Simulation summary

zinc germanium dinitride (ZnGeN2) (P21/c), under biaxial strain of +0.75% in the (001) plane / GGA-PBEsol / a-axis length: 5.524 Å / lattice constant b: 6.430 Å / c lattice constant: 5.455 Å / density: 5.692 g/cm^3 / nearest-neighbor distance averaged over all atoms: 1.902 Å / minimum first-shell distance around Zn: 1.984 Å
Sn4S7Se (R3m), +2.4% biaxial strain in the (0001) plane / GGA-PBEsol / atomic volume: 24 Å3/atom
TaNbC2 (P-1) / MS2 / electronic density of states near the Fermi level (within about 0.4 eV): 0.328 states/eV per atom
AlIn7P7As (Pm) / GGA-PBEsol / atomic volume: 25 Å3/atom